orthorhombic Sr2HfZrO6 in #38 / r²SCAN / enthalpy of formation -3.6 eV/atom
YCr9Si4 in I4/mcm / GGA-PBE / enthalpy of formation -0.2 eV/atom
rhombohedral Al3CoN in #160 / GGA-PBE / enthalpy of formation -0.1 eV/atom
monoclinic Hf2CN in #12, C2/m order / optB88-vdW (remark: doubtful: it includes the strain energy of another functional's geometry) / enthalpy of formation -1.4 eV/atom
orthorhombic TiCr2Ga6 in #21 / GGA-PBE / enthalpy of formation 0.0 eV/atom
BaPb2P2 in P-3m1 / r²SCAN / enthalpy of formation -0.6 eV/atom
triclinic Zn4SnGeSi2N8 in #1 / PBE+D3 (remark: doubtful: it includes the strain energy of another functional's geometry) / enthalpy of formation -0.4 eV/atom
ScHO2 in R-3m / rev-vdW-DF2 / enthalpy of formation -2.7 eV/atom; vs observed: ScHO2 (orthorhombic): formation enthalpy = -2.8328 eV/atom (298 K)
rhombohedral InAlNBr in #160 / r2SCAN+rVV10 (remark: doubtful: it includes the strain energy of another functional's geometry) / enthalpy of formation -0.2 eV/atom
ScAlGa2N4 in R3m / GGA-PBE / enthalpy of formation -0.7 eV/atom
NbSiC2 in P-4m2 / PET-OMat-S (machine-learned potential) / enthalpy of formation 0.2 eV/atom
hexagonal FeCo9 in #187 / GGA-PBE / enthalpy of formation 0.0 eV/atom
trigonal Ga2Al2N3Sb in #156 / GGA-PBEsol (remark: doubtful: it includes the strain energy of another functional's geometry) / enthalpy of formation -0.7 eV/atom
Sn2SbAuS5 in P3m1 / GGA-PBE / enthalpy of formation -0.2 eV/atom
tetragonal Pb2HfTiO6 in #99 / MACE-MPA-0+D3(BJ) (machine-learned potential) / enthalpy of formation -2.6 eV/atom
tetragonal La2CrGa10 in #139 / GGA-PBE / enthalpy of formation -0.4 eV/atom